DFT results

crystal  symmetry  system  method  remark  formation energy [eV]
Rh₅In₇  I4mm, no. 107  neutral rhodium vacancy defect (10-fold site), Rh-rich case, periodic cell with 36 atoms  OFR2  doubtful: it includes the strain energy of another functional's geometry  0.99
BeZnS2  Pna21  neutral Cu interstitial, 32-atom cell, from the pure elements  PET-OMat-S+D3(BJ) (machine-learned potential)  -  2.57
Sc₄InS₂  Cmcm, no. 63  neutral scandium vacancy defect (10-fold site), pure-element reservoirs, 28-atom supercell  r2SCAN  -  2.19
LaPd₄Ag₂  I4/mmm, no. 139  neutral lanthanum vacancy defect, pure-element reservoirs, 28-atom supercell  r2SCAN+SOC  doubtful: it includes the strain energy of another functional's geometry  5.21
Ti₄NbMo₃C₄  R3m, no. 160  neutral molybdenum-on-titanium antisite defect (site 1 of 2), pure-element reservoirs, 24-atom supercell  r2SCAN  -  1.16
ordered Ge₁.₅Si₃.₅C  Cm, no. 8  neutral silicon vacancy defect (site 4 of 7), pure-element reservoirs, 36-atom supercell  PET-OMat-S (machine-learned potential)  -  2.62
Ca2Cu4GaSi3  P-4m2  neutral Cu vacancy (site 3 of 3), 30-atom cell, from the pure elements  HSE06  doubtful: it includes the strain energy of another functional's geometry  0.86
Nb₅B₂As  Fmmm, no. 69  neutral boron vacancy defect, pure-element reservoirs, 32-atom supercell  r2SCAN+SOC  -  3.44
LiLuPdGe  F-43m, no. 216  neutral lithium-on-germanium antisite defect, pure-element reservoirs, 32-atom supercell  PBEsol  -  2.32
Na₂LaBiTe₄  P2/m, no. 10  neutral interstitial bismuth, pure-element reservoirs, 32-atom supercell  HSE06  doubtful: it includes the strain energy of another functional's geometry  2.29
Rb2TeO4  I4/mmm  neutral H interstitial, 35-atom cell, from the pure elements  rev-vdW-DF2  doubtful: it includes the strain energy of another functional's geometry  -0.59
ordered W₀.₅Mo₀.₅S₀.₅Te₁.₅  Pm, no. 6  neutral molybdenum vacancy defect (8-fold site), pure-element reservoirs, 24-atom supercell  rVV10  -  1.98
MgZr2Al  I4/mmm  neutral H interstitial, 32-atom cell, from the pure elements  PBEsol  -  -0.60
TiTa₂Fe₃  P4/mmm, no. 123  neutral titanium vacancy defect, pure-element reservoirs, 24-atom supercell  r2SCAN+rVV10  doubtful  4.50
La8P4S3  C2/m  neutral S vacancy (site 1 of 2), 30-atom cell, from the pure elements  LDA  doubtful: it includes the strain energy of another functional's geometry  5.22
Ca₂HfPt₇P₃  I-4m2, no. 119  neutral phosphorus-on-platinum antisite defect (site 1 of 4), pure-element reservoirs, 26-atom supercell  PET-OMat-S (machine-learned potential)  -  1.96